Calculated properties

Formula  Space group  Method  Mean Au NN distance [Å]  Mean Pd NN distance [Å]
Sr2Pd3Au3Ga2  C2/m  DFT (r2SCAN)  2.527  2.504